When a defect pair of a substitutional Zr impurity at the Hf site and a substitutional Ba impurity at the Hf site (ZrHf–BaHf) in monoclinic hafnium oxide (charge -1, spin 1/2, about C1 symmetry, nucleus: Hf with 7 O at 2.00 to 2.74 Å, 2.74 Å from the atom with the most spin) is calculated with PBEsol on HSE06 geometries (remark: this charge is never the stable one; the isotropic part lacks core polarization), the ¹⁷⁷Hf isotropic hyperfine parameter a_iso is -12.1 MHz and the dipolar ¹⁷⁷Hf hyperfine coupling constant T (A∥ = a_iso + 2T) is 0.03 MHz.